Task: estimate the r2SCAN result for the (0001) surface of akimotoite (MgSiO3) (space group R-3) (9.1 Å film).
Answer: mean distance to the closest neighbouring atom 1.804 Å, z_max − z_min of the slab's atomic positions 7.418 Å and shortest nearest-neighbor distance 1.740 Å

Task: estimate the PBE result for the (11-20) surface of Na6SbBi (space group P-6m2) (8.1 Å film).
Answer: mean distance to the closest neighbouring atom 3.101 Å, z_max − z_min of the slab's atomic positions 5.513 Å and shortest nearest-neighbor distance 3.009 Å

Task: estimate the LDA result for the (100) facet of orthorhombic Ru5Si3 (space group Pbam, #55) (5.2-Å-thick slab).
Answer: mean distance to the closest neighbouring atom 2.397 Å, z_max − z_min of the slab's atomic positions 4.243 Å and shortest nearest-neighbor distance 2.357 Å

Q: What does PBEsol give for a (110)-oriented film of CuSe (approx. thickness 8 Å, Te instead of the outermost Se)?
A: The mean distance to the closest neighbouring atom is 2.391 Å, the out-of-plane distance between the outermost atoms is 6.151 Å and the dNN between a substituted site and the rest of the film is 2.517 Å.

Task: estimate the PBE result for the (110) facet of tetragonal MoGeSi (space group I4mm, #107) (4.6-Å-thick slab).
Answer: mean distance to the closest neighbouring atom 2.528 Å, z_max − z_min of the slab's atomic positions 2.620 Å and shortest nearest-neighbor distance 2.472 Å

Q: What does PBE give for the (100) facet of tetragonal TiSnO4 (space group I-4m2, #119) (5.8-Å-thick slab)?
A: The mean distance to the closest neighbouring atom is 1.932 Å, the z_max − z_min of the slab's atomic positions is 5.132 Å and the shortest nearest-neighbor distance is 1.777 Å.

Q: What does PBE give for the (010) surface of InGaSb2 (space group Cm) (8.7 Å film)?
A: The mean distance to the closest neighbouring atom is 2.837 Å, the z_max − z_min of the slab's atomic positions is 6.580 Å and the shortest nearest-neighbor distance is 2.725 Å.

Q: What does PBEsol give for the (11-20) facet of trigonal TiGeCSi (space group P3m1, #156) (5.4-Å-thick slab)?
A: The mean distance to the closest neighbouring atom is 2.010 Å, the z_max − z_min of the slab's atomic positions is 4.636 Å and the shortest nearest-neighbor distance is 1.810 Å.